Within LDA, ScGaAlN3 (space group P3m1) is found to have a mean electron mass of 0.46 electron masses.